[r2SCAN+rVV10] orthorhombic MnCuK2Se4 [Fddd]: n(Se 4p) per atom summed over filled states = 4.8, occupied Se 4p band center relative to the Fermi level = -2.57 eV
[r²SCAN] hexagonal Al3PtNiCoZr3 [P-6]: n(Pt 5d) per atom summed over filled states = 8.9, occupied Pt 5d band center relative to the Fermi level = -4.09 eV, n(Al 3p) per atom summed over filled states = 2.4, occupied Al 3p band center relative to the Fermi level = -2.98 eV